With LAK on r2SCAN geometries, we obtain for an In atom (neighbours O at 2.03, 2.03, 2.13, 2.27 and 2.35 Å; nearest metal Zn at 3.08 Å; 3.29 Å from the defect) at an O vacancy holding one H (charge 0; as H on metal; the missing O was bonded to 2 In and 1 Ga; nearest metals Ga at 2.0 Å, In at 2.3 Å, In at 2.9 Å, Ga at 3.0 Å and In at 3.5 Å) in low-density a-InGaZnO4 (ρ = 5.24 g/cm³) (remark: a learned potential made the glass; it may ionize in a larger cell; this form is never the stable one in HSE06) a s-orbital spin population in the atom's PAW sphere of 0.011 electrons, a spin-up minus spin-down p occupancy of the atom's PAW sphere of 0.004 electrons and a d-orbital spin population in the atom's PAW sphere of 0.002 electrons.

With LAK on r2SCAN geometries, we obtain for a Ga atom (neighbours O at 1.83, 1.90, 1.93 and 2.01 Å; nearest metal Ga at 2.88 Å; 1.76 Å from the defect) at an O vacancy (charge +1; the missing O was bonded to 2 Ga and 1 Zn; nearest metals Ga at 1.7 Å, Ga at 1.8 Å, Zn at 2.1 Å, Zn at 3.1 Å and Ga at 3.3 Å) in amorphous Ga-Zn oxide (Ga:Zn = 2:1) (remark: a learned potential made the glass; this form is never the stable one in HSE06) a s-orbital spin population in the atom's PAW sphere of 0.023 electrons, a spin-up minus spin-down p occupancy of the atom's PAW sphere of 0.031 electrons and a d-orbital spin population in the atom's PAW sphere of 0.011 electrons.

Calculations on an H atom (neighbours Ga at 1.57 Å (which has 3 O); nearest O at 2.61 and 2.74 Å) at an O vacancy holding one H (charge 0; as H on metal; the missing O was bonded to 3 In and 1 Ga; nearest metals Ga at 2.1 Å, In at 2.5 Å, In at 2.7 Å, In at 3.2 Å and In at 3.2 Å) in amorphous ternary oxide containing indium and gallium in a mole ratio of 1 to 1 with LAK on r2SCAN geometries (remark: a learned potential made the glass; this form is never the stable one in HSE06) yield a s-orbital spin population in the atom's PAW sphere of 0.007 electrons.

With HSE06 on r2SCAN geometries, we obtain for an O atom (neighbours Zn at 2.00 Å (which has 4 O), Zn at 2.02 Å (4 O), In at 2.20 Å (5 O), Zn at 2.20 Å (5 O); 3.04 Å from the defect) at an O vacancy holding one H (charge 0; as H on metal; the missing O was bonded to 1 In and 3 Zn; nearest metals Zn at 1.6 Å, In at 2.1 Å, Zn at 2.1 Å, Zn at 2.1 Å and Zn at 3.1 Å) in amorphous ternary oxide containing indium and zinc in a mole ratio of 1 to 3 (remark: a learned potential made the glass; it may ionize in a larger cell; this form is never the stable one in HSE06) a s-orbital spin population in the atom's PAW sphere of 0.007 electrons and a spin-up minus spin-down p occupancy of the atom's PAW sphere of 0.059 electrons.

Calculations on an In atom (neighbours O at 2.05, 2.20 and 2.20 Å; nearest metal Zn at 2.90 Å; 2.78 Å from the defect) with the most spin in its sphere at an O vacancy holding one H (charge 0; as H on metal; the missing O was bonded to 3 In and 1 Ga; nearest metals Ga at 1.8 Å, In at 2.3 Å, In at 2.5 Å, In at 2.8 Å and In at 3.5 Å) in amorphous In-Ga-Zn-O (In:Ga:Zn = 10:1:1) with r2SCAN (remark: a learned potential made the glass; it may ionize in a larger cell; this form is never the stable one in HSE06) yield a s-orbital spin population in the atom's PAW sphere of 0.209 electrons, a spin-up minus spin-down p occupancy of the atom's PAW sphere of 0.092 electrons and a d-orbital spin population in the atom's PAW sphere of -0.001 electrons.

Calculations on an In atom (neighbours O at 2.03, 2.09, 2.14, 2.24 and 2.46 Å; nearest metal Ga at 3.19 Å; 2.17 Å from the defect) at an O vacancy with one H 2.3 Å away (charge 0; as H on metal; the missing O was bonded to 1 In and 2 Ga; the metals nearest to the vacant site are Ga at 1.7 Å, Ga at 2.0 Å, In at 2.2 Å, Zn at 3.1 Å and Ga at 3.2 Å) in amorphous In-Ga-Zn-O (In:Ga:Zn = 1:4:1) with HSE06 on r2SCAN geometries (remark: a learned potential made the glass; this form is never the stable one in HSE06) yield a s-orbital spin population in the atom's PAW sphere of 0.008 electrons, a spin-up minus spin-down p occupancy of the atom's PAW sphere of 0.005 electrons and a d-orbital spin population in the atom's PAW sphere of 0.003 electrons.

With r2SCAN, we obtain for an In atom (neighbours O at 2.09, 2.12 and 2.17 Å; H at 1.91 Å; nearest metal Ga at 3.17 Å; 1.71 Å from the defect) with the most spin in its sphere at an O vacancy holding one H (charge 0; as H on metal; the missing O was bonded to 2 In and 1 Ga; nearest metals In at 1.7 Å, Ga at 2.0 Å, In at 2.2 Å, Zn at 3.8 Å and In at 3.9 Å) in amorphous In-Ga-Zn-O (In:Ga:Zn = 2:1:1) (remark: a learned potential made the glass; it may ionize in a larger cell; this form is never the stable one in HSE06) a s-orbital spin population in the atom's PAW sphere of 0.072 electrons, a spin-up minus spin-down p occupancy of the atom's PAW sphere of 0.049 electrons and a d-orbital spin population in the atom's PAW sphere of 0.011 electrons.

With LAK on r2SCAN geometries, we obtain for an In atom (neighbours O at 2.07, 2.09, 2.14, 2.24 and 2.28 Å; nearest metal In at 3.23 Å; 2.23 Å from the defect) at an O vacancy with one H 3.5 Å away (charge 0; as H on metal; the missing O was bonded to 1 In, 1 Ga and 2 Zn; the metals nearest to the vacant site are In at 1.7 Å, In at 2.2 Å, In at 2.3 Å, Zn at 2.9 Å and Ga at 3.4 Å) in amorphous In-Ga-Zn-O (In:Ga:Zn = 4:2:3) (remark: a learned potential made the glass; this form is never the stable one in HSE06) a s-orbital spin population in the atom's PAW sphere of 0.000 electrons, a spin-up minus spin-down p occupancy of the atom's PAW sphere of 0.004 electrons and a d-orbital spin population in the atom's PAW sphere of 0.007 electrons.

With LAK on r2SCAN geometries, we obtain for an H atom (neighbours In at 1.80 Å (which has 4 O), In at 2.33 Å (5 O); nearest O at 2.49 and 2.53 Å) at an O vacancy holding one H (charge 0; as H on metal; the missing O was bonded to 1 In and 2 Ga; nearest metals Ga at 1.7 Å, In at 1.9 Å, Ga at 2.3 Å, Ga at 3.3 Å and In at 3.4 Å) in amorphous ternary oxide containing indium and gallium in a mole ratio of 1 to 5 (remark: a learned potential made the glass; this form is never the stable one in HSE06) a s-orbital spin population in the atom's PAW sphere of 0.067 electrons.

Calculations on an O atom (neighbours Ga at 1.89 Å (which has 5 O), Ga at 1.91 Å (3 O), Ga at 2.03 Å (5 O), Zn at 2.38 Å (5 O); 2.5 Å from the defect) at an O vacancy with two H 2.3 and 2.4 Å away (charge +1; as H2; the missing O was bonded to 3 Ga; the metals nearest to the vacant site are Ga at 1.7 Å, Ga at 2.6 Å, Ga at 2.8 Å, Ga at 2.9 Å and Ga at 3.4 Å) in amorphous Ga-Zn oxide (Ga:Zn = 5:1) with LAK on r2SCAN geometries (remark: a learned potential made the glass; this form is never the stable one in HSE06) yield a s-orbital spin population in the atom's PAW sphere of 0.007 electrons and a spin-up minus spin-down p occupancy of the atom's PAW sphere of 0.052 electrons.

With r2SCAN, we obtain for an In atom (neighbours O at 2.02, 2.10, 2.10 and 2.55 Å; H at 1.84 Å; nearest metal Ga at 2.99 Å; 1.84 Å from the defect) at an O vacancy holding one H (charge 0; as H on metal; the missing O was bonded to 2 In and 2 Ga; nearest metals Ga at 1.8 Å, In at 2.0 Å, In at 2.3 Å, Ga at 2.5 Å and Ga at 3.7 Å) in amorphous ternary oxide containing indium and gallium in a mole ratio of 1 to 2 (remark: a learned potential made the glass; it may ionize in a larger cell; this form is never the stable one in HSE06) a s-orbital spin population in the atom's PAW sphere of 0.008 electrons, a spin-up minus spin-down p occupancy of the atom's PAW sphere of 0.016 electrons and a d-orbital spin population in the atom's PAW sphere of 0.004 electrons.

With LAK on r2SCAN geometries, we obtain for an In atom (neighbours O at 2.09, 2.13 and 2.15 Å; H at 2.02 Å; nearest metal Zn at 2.96 Å; 1.73 Å from the defect) with the most spin in its sphere at an O vacancy with one H 2.7 Å away (charge 0; as H on metal; the missing O was bonded to 3 In; the metals nearest to the vacant site are In at 1.7 Å, Zn at 2.4 Å, In at 2.5 Å, Zn at 2.5 Å and Zn at 3.2 Å) in amorphous In-Zn oxide (In:Zn = 2:1) (remark: a learned potential made the glass; the structure isn't a minimum in HSE06; it may ionize in a larger cell; this form is never the stable one in HSE06) a s-orbital spin population in the atom's PAW sphere of 0.115 electrons, a spin-up minus spin-down p occupancy of the atom's PAW sphere of 0.113 electrons and a d-orbital spin population in the atom's PAW sphere of 0.000 electrons.

With LAK on r2SCAN geometries, we obtain for a Zn atom (neighbours O at 1.96, 1.99, 2.04 and 2.18 Å; nearest metal Ga at 2.85 Å; 5.02 Å from the defect) at an O vacancy (charge +1; the missing O was bonded to 1 In and 2 Ga; nearest metals In at 1.4 Å, Ga at 2.0 Å, Ga at 2.4 Å, In at 3.3 Å and Zn at 3.5 Å) in amorphous In-Ga-Zn-O (In:Ga:Zn = 2:3:1) (remark: a learned potential made the glass; this form is never the stable one in HSE06) a s-orbital spin population in the atom's PAW sphere of 0.001 electrons, a spin-up minus spin-down p occupancy of the atom's PAW sphere of 0.001 electrons and a d-orbital spin population in the atom's PAW sphere of 0.001 electrons.

Calculations on an O atom (neighbours Zn at 1.95 Å (which has 4 O), Zn at 1.96 Å (5 O), Zn at 1.99 Å (4 O), In at 2.15 Å (4 O); 3.33 Å from the defect) at an O vacancy holding one H (charge 0; as H on metal; the missing O was bonded to 2 In and 1 Zn; nearest metals Zn at 2.0 Å, In at 2.1 Å, In at 2.6 Å, Zn at 2.8 Å and Zn at 3.0 Å) in amorphous ternary oxide containing indium and zinc in a mole ratio of 1 to 5 with LAK on r2SCAN geometries (remark: a learned potential made the glass; it may ionize in a larger cell; this form is never the stable one in HSE06) yield a s-orbital spin population in the atom's PAW sphere of 0.003 electrons and a spin-up minus spin-down p occupancy of the atom's PAW sphere of 0.036 electrons.

Calculations on an O atom (neighbours Ga at 1.89 Å (which has 5 O), Zn at 1.95 Å (4 O), Zn at 2.12 Å (4 O), Ga at 2.17 Å (4 O); 2.84 Å from the defect) at an O vacancy with one H 2.4 Å away (charge 0; as H on metal; the missing O was bonded to 1 Ga and 2 Zn; the metals nearest to the vacant site are Zn at 1.6 Å, Ga at 1.8 Å, Ga at 2.7 Å, Zn at 2.9 Å and Zn at 3.4 Å) in amorphous In-Ga-Zn oxide (In:Ga:Zn = 1:3:6) with LAK on r2SCAN geometries (remark: a learned potential made the glass; this form is never the stable one in HSE06) yield a s-orbital spin population in the atom's PAW sphere of 0.007 electrons and a spin-up minus spin-down p occupancy of the atom's PAW sphere of 0.068 electrons.

With LAK on r2SCAN geometries, we obtain for an O atom (neighbours Ga at 1.88 Å (which has 3 O), Ga at 1.90 Å (4 O), Ga at 1.95 Å (4 O); 2.96 Å from the defect) at an O vacancy with one H 2.2 Å away (charge 0; as H on metal; the missing O was bonded to 2 In and 1 Ga; the metals nearest to the vacant site are Ga at 1.7 Å, In at 2.0 Å, In at 2.4 Å, Ga at 3.4 Å and Zn at 3.5 Å) in amorphous In-Ga-Zn-O (In:Ga:Zn = 3:1:2) (remark: a learned potential made the glass; this form is never the stable one in HSE06) a s-orbital spin population in the atom's PAW sphere of 0.005 electrons and a spin-up minus spin-down p occupancy of the atom's PAW sphere of 0.045 electrons.

With r2SCAN, we obtain for an In atom (neighbours O at 2.11, 2.12, 2.17, 2.24 and 2.44 Å; nearest metal Ga at 3.10 Å; 2.47 Å from the defect) at an O vacancy with one H 3.4 Å away (charge 0; as H on metal; the missing O was bonded to 1 In, 2 Ga and 1 Zn; the metals nearest to the vacant site are In at 1.8 Å, Zn at 2.0 Å, Ga at 2.5 Å, Ga at 3.2 Å and Ga at 3.3 Å) in amorphous In-Ga-Zn-O (In:Ga:Zn = 1:2:1) (remark: a learned potential made the glass; this form is never the stable one in HSE06) a s-orbital spin population in the atom's PAW sphere of 0.002 electrons, a spin-up minus spin-down p occupancy of the atom's PAW sphere of 0.001 electrons and a d-orbital spin population in the atom's PAW sphere of 0.000 electrons.

Calculations on an In atom (neighbours O at 2.06, 2.09, 2.16, 2.16 and 2.19 Å; nearest metal Zn at 2.99 Å; 4.42 Å from the defect) at an O vacancy with one H 3.0 Å away (charge 0; as H on metal; the missing O was bonded to 2 In and 2 Zn; the metals nearest to the vacant site are In at 1.8 Å, Zn at 2.1 Å, Zn at 2.1 Å, Zn at 2.5 Å and Zn at 3.4 Å) in amorphous In-Ga-Zn-O (In:Ga:Zn = 2:1:3) with r2SCAN (remark: a learned potential made the glass; the structure isn't a minimum in HSE06; this form is never the stable one in HSE06) yield a s-orbital spin population in the atom's PAW sphere of 0.003 electrons, a spin-up minus spin-down p occupancy of the atom's PAW sphere of 0.002 electrons and a d-orbital spin population in the atom's PAW sphere of 0.001 electrons.

Calculations on an In atom (neighbours O at 2.06, 2.10, 2.16 and 2.16 Å; nearest metal In at 3.18 Å; 2.01 Å from the defect) at an O vacancy (charge +1; the missing O was bonded to 2 In and 1 Ga; nearest metals In at 2.0 Å, Ga at 2.0 Å, In at 2.0 Å, In at 3.5 Å and In at 3.9 Å) in amorphous In-Ga oxide (In:Ga = 2:1) with LAK on r2SCAN geometries (remark: a learned potential made the glass; the structure isn't a minimum in HSE06; it may ionize in a larger cell; this form is never the stable one in HSE06) yield a s-orbital spin population in the atom's PAW sphere of 0.056 electrons, a spin-up minus spin-down p occupancy of the atom's PAW sphere of 0.037 electrons and a d-orbital spin population in the atom's PAW sphere of 0.006 electrons.

With HSE06 on r2SCAN geometries, we obtain for an O atom (neighbours Ga at 1.86 Å (which has 4 O), Ga at 1.87 Å (3 O), Zn at 2.00 Å (4 O); 3.33 Å from the defect) at an O vacancy holding one H (charge 0; as H on metal; the missing O was bonded to 1 Ga and 2 Zn; nearest metals Zn at 1.7 Å, Ga at 1.8 Å, Zn at 2.1 Å, Zn at 3.1 Å and Zn at 3.2 Å) in amorphous In-Ga-Zn-O (In:Ga:Zn = 1:1:4) (remark: a learned potential made the glass; it may ionize in a larger cell; this form is never the stable one in HSE06) a s-orbital spin population in the atom's PAW sphere of 0.007 electrons and a spin-up minus spin-down p occupancy of the atom's PAW sphere of 0.059 electrons.

Calculations on an H atom (neighbours Ga at 1.54 Å (which has 3 O); nearest O at 2.26 and 2.53 Å) at an O vacancy with one H 3.9 Å away (charge 0; as H on metal; the missing O was bonded to 1 In and 2 Ga; the metals nearest to the vacant site are Ga at 1.4 Å, In at 2.2 Å, In at 2.5 Å, In at 2.6 Å and In at 3.6 Å) in amorphous ternary oxide containing indium and gallium in a mole ratio of 3 to 1 with LAK on r2SCAN geometries (remark: a learned potential made the glass; this form is never the stable one in HSE06) yield a s-orbital spin population in the atom's PAW sphere of 0.004 electrons.

Calculations on a Zn atom (neighbours O at 1.93, 1.96 and 2.00 Å; nearest metal Zn at 2.86 Å; 1.95 Å from the defect) at an O vacancy with one H 3.9 Å away (charge 0; as H on metal; the missing O was bonded to 1 In and 3 Zn; the metals nearest to the vacant site are In at 1.9 Å, Zn at 1.9 Å, In at 2.4 Å, In at 2.6 Å and Zn at 3.2 Å) in amorphous ternary oxide containing indium and zinc in a mole ratio of 1 to 2 with r2SCAN (remark: a learned potential made the glass; it may ionize in a larger cell; this form is never the stable one in HSE06) yield a s-orbital spin population in the atom's PAW sphere of 0.047 electrons, a spin-up minus spin-down p occupancy of the atom's PAW sphere of 0.043 electrons and a d-orbital spin population in the atom's PAW sphere of 0.001 electrons.

With LAK on r2SCAN geometries, we obtain for a Ga atom (neighbours O at 1.84, 1.84, 1.85 and 1.95 Å; H at 1.96 Å; nearest metal Zn at 2.84 Å; 1.96 Å from the defect) at an O vacancy with one H 2.5 Å away (charge 0; as H on metal; the missing O was bonded to 1 Ga and 2 Zn; the metals nearest to the vacant site are Ga at 1.6 Å, Zn at 1.7 Å, Zn at 2.3 Å, Ga at 3.2 Å and Ga at 3.4 Å) in amorphous ternary oxide containing gallium and zinc in a mole ratio of 1 to 1 (remark: a learned potential made the glass; this form is never the stable one in HSE06) a s-orbital spin population in the atom's PAW sphere of -0.001 electrons, a spin-up minus spin-down p occupancy of the atom's PAW sphere of 0.001 electrons and a d-orbital spin population in the atom's PAW sphere of 0.003 electrons.

Calculations on a Zn atom (neighbours O at 1.90, 1.92 and 2.05 Å; nearest metal Zn at 2.88 Å; 2.09 Å from the defect) at an O vacancy with one H 4.0 Å away (charge 0; as H on metal; the missing O was bonded to 2 In and 2 Zn; the metals nearest to the vacant site are Ga at 1.8 Å, In at 2.0 Å, Zn at 2.1 Å, Zn at 2.8 Å and Zn at 3.3 Å) in amorphous In-Ga-Zn-O (In:Ga:Zn = 1:1:2) with r2SCAN (remark: a learned potential made the glass; this form is never the stable one in HSE06) yield a s-orbital spin population in the atom's PAW sphere of 0.007 electrons, a spin-up minus spin-down p occupancy of the atom's PAW sphere of 0.020 electrons and a d-orbital spin population in the atom's PAW sphere of 0.018 electrons.

With HSE06 on r2SCAN geometries, we obtain for a Zn atom (neighbours O at 1.91, 1.95, 1.96 and 2.13 Å; nearest metal Zn at 2.82 Å; 4.65 Å from the defect) at an O vacancy (charge +1; the missing O was bonded to 1 Ga and 2 Zn; nearest metals Ga at 1.6 Å, Zn at 1.9 Å, Zn at 2.1 Å, Ga at 2.9 Å and Zn at 3.4 Å) in amorphous ternary oxide containing gallium and zinc in a mole ratio of 1 to 2 (remark: a learned potential made the glass; this form is never the stable one in HSE06) a s-orbital spin population in the atom's PAW sphere of 0.002 electrons, a spin-up minus spin-down p occupancy of the atom's PAW sphere of 0.002 electrons and a d-orbital spin population in the atom's PAW sphere of 0.001 electrons.

With HSE06 on r2SCAN geometries, we obtain for an In atom (neighbours O at 2.09, 2.09, 2.11, 2.20 and 2.26 Å; nearest metal Zn at 3.21 Å; 4.7 Å from the defect) at an O vacancy holding one H (charge 0; as H on metal; the missing O was bonded to 3 In; nearest metals In at 2.0 Å, In at 2.3 Å, Zn at 2.8 Å, In at 2.8 Å and Zn at 3.2 Å) in amorphous ternary oxide containing indium and zinc in a mole ratio of 1 to 1 (remark: a learned potential made the glass; it may ionize in a larger cell; this form is never the stable one in HSE06) a s-orbital spin population in the atom's PAW sphere of 0.003 electrons, a spin-up minus spin-down p occupancy of the atom's PAW sphere of 0.001 electrons and a d-orbital spin population in the atom's PAW sphere of 0.001 electrons.

With LAK on r2SCAN geometries, we obtain for an O atom (neighbours Ga at 1.83 Å (which has 2 O), In at 2.07 Å (5 O), In at 2.08 Å (5 O); 2.58 Å from the defect) at an O vacancy holding one H (charge 0; as H on metal; the missing O was bonded to 3 In; nearest metals Ga at 2.0 Å, In at 2.3 Å, In at 2.3 Å, In at 2.6 Å and In at 3.7 Å) in amorphous In-Ga-Zn-O (In:Ga:Zn = 4:1:1) (remark: a learned potential made the glass; the structure isn't a minimum in HSE06; it may ionize in a larger cell; this form is never the stable one in HSE06) a s-orbital spin population in the atom's PAW sphere of 0.003 electrons and a spin-up minus spin-down p occupancy of the atom's PAW sphere of 0.063 electrons.